[DFT-PBE] HfSnTe₄ [I4̄, #82]: formation energy = -0.26 eV/atom